crystal	space group	functional	field gradient Vzz (Rh) [×10²¹ V/m²]	field gradient's asymmetry (Rh)	field gradient Vzz (Pd) [×10²¹ V/m²]	field gradient's asymmetry (Pd)	quadrupole coupling size (Pd) [MHz]	highest NQR line (Pd) [MHz]
Ba6RhPd2	Pnnm	r2SCAN	1.69	0.18	-0.71	0.05	11.3	3.39